rock salt silicon carbide by GFN1-xTB (tight binding) => structural energy difference relative to the R3m form 826.6 meV/atom